{"compound": "tetragonal BaTiO3", "space_group": "P4mm", "system": "Mg substituting for Ti, 25% Mg", "method": "DD-r2SCANH", "calculated maximum gap around the Fermi energy [eV]": 3.902, "calculated HOMO-LUMO gap [eV]": 0.000, "experiment": "undoped BaTiO3 (tetragonal, P4mm): band gap = 3.3 eV"}
{"compound": "Ba3SnN(11-20)", "space_group": "P6_3/mmc, No. 194", "system": "film 15.1 angstroms in thickness", "method": "rev-vdW-DF2", "remark": "doubtful: it includes the strain energy of another functional's geometry", "E_surf [J m-2]": 0.54}